Computed values

La-Cu-Zn compound La3CuZn2 in #123 by DFT (r2SCAN) => energy of formation -0.25 eV per atom
CaCd3O4 (calcium cadmium oxide) in #65 by DFT (r2SCAN) => energy of formation -1.76 eV per atom